Simulation summary

Calculations on a (110)-oriented TiFe₂Rh surface (F-43m, No. 216) (film thickness 6.2 Å) with SCAN+rVV10 (remark: doubtful) yield an E_vac − E_F of 4.6 eV. Calculations on a (010)-oriented YWO₄ surface (C2/c, No. 15) (film thickness 5.5 Å) with SG4 (remark: doubtful: the cell's symmetry or starting geometry may have kept it from a lower structure) yield a density of states within about 0.2 eV of the Fermi energy of 0.710 states/eV per atom. Calculations on MgZrAl (P-62m, No. 189) with DFT-HSE06 yield a density of states within about 0.2 eV of the Fermi energy of 0.415 states/eV per atom. Calculations on NiSeO₄ (Cmcm, No. 63) with DFT-PBEsol yield a maximum local spin moment of 1.567 Bohr magnetons. With MEAM (force field), we obtain for FeCo8 (I4/mmm) (remark: without LO-TO splitting) a top zone-centre optical mode of 273 cm⁻¹. With HISS+SOC, we obtain for the (110) surface of GaAlSb2 (I-42d) (8.7 Å film) a calculated smallest direct gap of 1.860 eV. With DFT-HSE06, we obtain for a neutral Se monovacancy (next to 3 Ba and 3 Ca) in ordered Ba₀.₂₅Ca₀.₇₅Se (P6₃/mmc, No. 194) (48-atom supercell, elemental reference states) (remark: doubtful: it includes the strain energy of another functional's geometry) a defect formation energy of 4.9 eV. Calculations on a neutral C interstitial defect in MoCr₂ (P6₃/mmc, No. 194) (supercell of 36 atoms) with DFT-r2SCAN yield a maximum host-atom displacement of 0.596 Å. Calculations on InGaSe2 (P-1) with WC (remark: doubtful: it includes the strain energy of another functional's geometry) yield a formation energy of -0.5 eV per atom. With DFT-HSE06, we obtain for a Ge dopant on an In site (site 2 of 2) in In₂GaAl₃As₆ (P3m1, No. 156) (1 out of 8) (remark: doubtful) a calculated max. energy gap near E_F of 0.612 eV, a total spin moment m_s of the cell of 0.000 Bohr magnetons and a maximum local spin moment of 0.000 Bohr magnetons. With DFT-HSE06, we obtain for Rb2TeSeS4 (P1) (remark: doubtful) a directionally averaged hole effective mass (harmonic mean) of 1.621 m_0. Calculations on a (001)-oriented Cs₂VF₄ surface (I4/mmm, No. 139) (film thickness 21.9 Å) with vdW-DF2 (remark: not the ground state) yield a calculated bandgap of 0.0 eV. With OFR2, we obtain for Nb3VRh4In2 (Amm2) (remark: doubtful: it includes the strain energy of another functional's geometry) a formation energy of -0.3 eV per atom. Calculations on the (101) surface of TaSn2 (I4/mcm) (8.6 Å film) with optB88-vdW yield an E_vac − E_F of 4.5 eV. With r2SCAN+SOC, we obtain for a (10-10)-oriented SrAgCu₂Sb₂ surface (P-3m1, No. 164) (film thickness 7.6 Å) (remark: doubtful: it includes the strain energy of another functional's geometry) a surface energy γ of 0.7 J/m^2. With DFT-HSE06, we obtain for a neutral Ge monovacancy (4-fold site) in SrRhGe₃ (I4mm, No. 107) (25-atom supercell, elemental reference states) (remark: doubtful: it includes the strain energy of another functional's geometry) a defect formation energy of 1.8 eV.